{"formula": "V2GaC MAX phase", "case": "Bi replacing Ga (Bi_Ga), 1/8 substitution", "xc": "vdW-DF2", "average DOS within approximately ±0.4 eV of the Fermi level [states/eV per atom]": 0.784}
{"formula": "NpOS", "sg": "P4/nmm", "case": "neutral O monovacancy (V_O), 24-atom supercell", "xc": "DFT (PBEsol)", "average DOS within approximately ±0.4 eV of the Fermi level [states/eV per atom]": 1.798, "electron spin polarization in an energy window around E_F [%]": 98.51, "total spin magnetic moment of the cell [Bohr magnetons]": 25.98, "largest local spin magnetic moment μ_spin [Bohr magnetons]": 2.752}